When the band of the Si-N stretch of NH2 bonded to Si (mixed with the motion of the slab's own bonds; the lower in wavenumber of 2 such; one mode per cell) at the reacting site after the step N-H* + Hf(NMe2)4 → N-Hf(NMe2)3* + HNMe2 on β-Si3N4(0001) with 6.0 NH2 and 6.0 NH per nm² (1.5 nm² cell) is calculated with DFT-PBEsol (remark: not checked against measurements; the product may have lower forms; less sure, as it couples to atoms that were held), the infrared intensity per cell for polarization perpendicular to the surface is 14 km/mol.
We ran DFT-PBEsol on the band of the symmetric C-H stretch of CH3 bonded to N (4 modes per cell) at the reacting site after the step O-SiMe3* + SiH(NMe2)3 → O-SiH(NMe2)2* + SiMe3(NMe2) (earlier: SiMe3(NMe2) binds at O-H and loses NMe2 as HNMe2) on OH-terminated α-cristobalite SiO2(101) with 4.9 single Si-OH groups per nm² (1.6 nm² surface cell) (remark: not checked against measurements; the product may have lower forms; rough, from few k-points) and found that its infrared band strength per cell, summed over the two in-plane axes is 130 km/mol.
When the band of the symmetric Si-C stretch of C bonded to four Si (mixed with the motion of the slab's own bonds; skeletal bend at C bonded to four Si; one mode per cell) at the reacting site after the step SiH2Cl2(g) → SiHCl2* + H* (at the two atoms of one dimer (bare Si and bare C)) on clean Si(001)-2×1 (2.4 nm² cell) is calculated with DFT-PBEsol (remark: not checked against measurements; the product may have lower forms; rough, from few k-points), the infrared band strength per cell, summed over the two in-plane axes is 460 km/mol.
We ran rev-vdW-DF2 on the band of the symmetric N-C stretch of CH3 bonded to N (one mode per cell) at the reacting site after the step SiMe3(NMe2) → SiMe3* + NMe2* on Ru(0001) with hcp-site O at one-quarter-monolayer coverage in a (2×2) arrangement (1.0 nm² surface cell) (remark: not checked against measurements; the product may have lower forms) and found that its infrared intensity per cell for polarization perpendicular to the surface is 6.6 km/mol.
When the band of the skeletal bend at C bonded to two C and N (mixed with the bend of CH bonded to two C; the highest in wavenumber of 3 such; one mode per cell) at the reacting site after the step OH* + aniline → NHPh* + H2O on hydroxylated monoclinic HfO2(-111), with 2.3 terminal OH and 2.3 bridging OH per nm² (1.3 nm² cell) is calculated with r²SCAN+rVV10 (remark: not checked against measurements; the product may have lower forms), the infrared intensity per cell for polarization perpendicular to the surface is 28 km/mol.
When the band of the O-H stretch of OH bonded to Al (one mode per cell) at the reacting site after the step O-AlMe(OiPr)* + H2O → O-Al(OH)(OiPr)* + CH4 (earlier: AlMe2(OiPr) monomer binds at O-H and loses Me as CH4) on amorphous InGaZnO4 with 6.9 OH per nm² (1.2 nm² cell) is calculated with DFT-PBEsol (remark: not checked against measurements; one small patch, and a learned potential made the glass; the product may have lower forms; rough, from few k-points), the infrared band strength per cell, summed over the two in-plane axes is 40 km/mol.
We ran DFT-PBEsol on the band of the C-H stretch of CH3 bonded to N (the higher in wavenumber of 2 such; 4 modes per cell) at the reacting site after the step Hf(NMe2)4 → Hf(NMe2)3* + NMe2* on adsorbate-free Ir(111) (1.0 nm² surface cell) (remark: not checked against measurements; the product may have lower forms) and found that its infrared intensity per cell for polarization perpendicular to the surface is 37 km/mol.